Calculated properties

HgZnS2 (space group P-4m2) by Boltzmann equation in r2SCAN+rVV10 => share of the lattice thermal conductivity that is tunnelling between modes at 300 K by the Boltzmann equation in r2SCAN 4.83 %, ratio of the best direction's lattice thermal conductivity to the worst's at 300 K by the Boltzmann equation in r2SCAN 2.42, lattice thermal conductivity in its worst direction at 300 K by the Boltzmann equation in r2SCAN 1.14 W/(m K), mean width of the phonons, as a share of their frequency, at 300 K by the Boltzmann equation in r2SCAN 3.55 %, mean lattice thermal conductivity in r2SCAN with dispersion forces at 300 K 2.22 W/(m K)
Bi4Ge3O12 (space group I-43d) by Boltzmann equation in r2SCAN => share of the lattice thermal conductivity that is tunnelling between modes at 300 K by the Boltzmann equation in r2SCAN 22.00 %, ratio of the best direction's lattice thermal conductivity to the worst's at 300 K by the Boltzmann equation in r2SCAN 1.00, lattice thermal conductivity in its worst direction at 300 K by the Boltzmann equation in r2SCAN 1.93 W/(m K), mean width of the phonons, as a share of their frequency, at 300 K by the Boltzmann equation in r2SCAN 2.85 %, mean lattice thermal conductivity in r2SCAN at 300 K 1.93 W/(m K); vs measured: thermal conductivity = 2.59 W/(m K) (eulytine, single crystal, 300 K)
wurtzite aluminum nitride (space group P63mc) by Boltzmann equation in r2SCAN => share of the lattice thermal conductivity that is tunnelling between modes at 300 K by the Boltzmann equation in r2SCAN 0.03 %, ratio of the best direction's lattice thermal conductivity to the worst's at 300 K by the Boltzmann equation in r2SCAN 1.11, lattice thermal conductivity in its worst direction at 300 K by the Boltzmann equation in r2SCAN 308.54 W/(m K), mean width of the phonons, as a share of their frequency, at 300 K by the Boltzmann equation in r2SCAN 0.19 %, mean lattice thermal conductivity in r2SCAN at 300 K 330.6 W/(m K); vs measured: thermal conductivity = 170 W/(m K) (manufacturer's data)
GdTa7O19 (space group P-6c2) by Boltzmann equation in r2SCAN => share of the lattice thermal conductivity that is tunnelling between modes at 300 K by the Boltzmann equation in r2SCAN 30.00 %, mean width of the phonons, as a share of their frequency, at 300 K by the Boltzmann equation in r2SCAN 5.00 %
Ga4SnSb2Te (space group I-42m) by Boltzmann equation in r2SCAN => share of the lattice thermal conductivity that is tunnelling between modes at 300 K by the Boltzmann equation in r2SCAN 0.99 %, ratio of the best direction's lattice thermal conductivity to the worst's at 300 K by the Boltzmann equation in r2SCAN 1.12, lattice thermal conductivity in its worst direction at 300 K by the Boltzmann equation in r2SCAN 12.64 W/(m K), mean width of the phonons, as a share of their frequency, at 300 K by the Boltzmann equation in r2SCAN 0.71 %, mean lattice thermal conductivity in r2SCAN at 300 K 13.7 W/(m K)
Ge(TeO3)2 (space group P21/c) by Boltzmann equation in r2SCAN => share of the lattice thermal conductivity that is tunnelling between modes at 300 K by the Boltzmann equation in r2SCAN 3.00 %, ratio of the best direction's lattice thermal conductivity to the worst's at 300 K by the Boltzmann equation in r2SCAN 2.48, lattice thermal conductivity in its worst direction at 300 K by the Boltzmann equation in r2SCAN 4.55 W/(m K), mean width of the phonons, as a share of their frequency, at 300 K by the Boltzmann equation in r2SCAN 1.30 %, mean lattice thermal conductivity in r2SCAN at 300 K 7.35 W/(m K)
Cu2MgSiTeSe3 (space group Cm) by Boltzmann equation in r2SCAN => share of the lattice thermal conductivity that is tunnelling between modes at 300 K by the Boltzmann equation in r2SCAN 2.31 %, ratio of the best direction's lattice thermal conductivity to the worst's at 300 K by the Boltzmann equation in r2SCAN 1.17, lattice thermal conductivity in its worst direction at 300 K by the Boltzmann equation in r2SCAN 4.08 W/(m K), mean width of the phonons, as a share of their frequency, at 300 K by the Boltzmann equation in r2SCAN 2.20 %, mean lattice thermal conductivity at 300 K by the Boltzmann equation in r2SCAN 4.37 W/(m K)
olivine-type Mg2SiS4 (space group Pnma) by Boltzmann equation in r2SCAN+rVV10 => share of the lattice thermal conductivity that is tunnelling between modes at 300 K by the Boltzmann equation in r2SCAN 8.31 %, ratio of the best direction's lattice thermal conductivity to the worst's at 300 K by the Boltzmann equation in r2SCAN 1.96, lattice thermal conductivity in its worst direction at 300 K by the Boltzmann equation in r2SCAN 3.71 W/(m K), mean width of the phonons, as a share of their frequency, at 300 K by the Boltzmann equation in r2SCAN 1.39 %, mean lattice thermal conductivity in r2SCAN with dispersion forces at 300 K 5.29 W/(m K)
Mg2Sn2As3P (space group C2) by Boltzmann equation in r2SCAN => share of the lattice thermal conductivity that is tunnelling between modes at 300 K by the Boltzmann equation in r2SCAN 0.00 %, ratio of the best direction's lattice thermal conductivity to the worst's at 300 K by the Boltzmann equation in r2SCAN 1.18, lattice thermal conductivity in its worst direction at 300 K by the Boltzmann equation in r2SCAN 11.96 W/(m K), mean width of the phonons, as a share of their frequency, at 300 K by the Boltzmann equation in r2SCAN 0.80 %, mean lattice thermal conductivity at 300 K by the Boltzmann equation in r2SCAN 12.77 W/(m K)
ZnInAsSe (space group R3m) by Boltzmann equation in r2SCAN => share of the lattice thermal conductivity that is tunnelling between modes at 300 K by the Boltzmann equation in r2SCAN 0.95 %, ratio of the best direction's lattice thermal conductivity to the worst's at 300 K by the Boltzmann equation in r2SCAN 1.02, lattice thermal conductivity in its worst direction at 300 K by the Boltzmann equation in r2SCAN 8.97 W/(m K), mean width of the phonons, as a share of their frequency, at 300 K by the Boltzmann equation in r2SCAN 1.65 %, mean lattice thermal conductivity at 300 K by the Boltzmann equation in r2SCAN 9.04 W/(m K)
Mg2SeS (space group P-4m2) by Boltzmann equation in r2SCAN => share of the lattice thermal conductivity that is tunnelling between modes at 300 K by the Boltzmann equation in r2SCAN 0.32 %, ratio of the best direction's lattice thermal conductivity to the worst's at 300 K by the Boltzmann equation in r2SCAN 1.29, lattice thermal conductivity in its worst direction at 300 K by the Boltzmann equation in r2SCAN 17.15 W/(m K), mean width of the phonons, as a share of their frequency, at 300 K by the Boltzmann equation in r2SCAN 0.70 %, mean lattice thermal conductivity in r2SCAN at 300 K 20.4 W/(m K)
Al6C3N2 (space group R-3m) by Boltzmann equation in r2SCAN => share of the lattice thermal conductivity that is tunnelling between modes at 300 K by the Boltzmann equation in r2SCAN 0.88 %, mean width of the phonons, as a share of their frequency, at 300 K by the Boltzmann equation in r2SCAN 0.74 %